Formula; Theory; Remark; Hole mass (harmonic mean over directions) [m_e]
ilmenite-type MgTiO3; PBEsol; doubtful; 2.221